Computed values

Crystal  Space group  Method  Result
Zn4ZrP2Sb2  P4/mmm  GGA-PBEsol  near-Fermi-level density of states (DOS, window half-width ≈ 0.2 eV) 0.239 states/eV per atom
AlGa5N6  P3m1  GGA-PBE  atomic volume 12 Å^3/atom
L12 Pt3Sn  -  GGA-PBE  near-Fermi-level density of states (DOS, window half-width ≈ 0.2 eV) 0.293 states/eV per atom; Fermi-surface average of v_F 3.163 10⁵ m/s; modulus of rigidity (Hill average) 58.94 GPa; VRH-averaged elastic modulus E 160.6 GPa; C11 260.5 GPa; C12 161.8 GPa
CoO5SbSr2  Ima2  PBE+U  net magnetic moment μ 0.0 Bohr magnetons per atom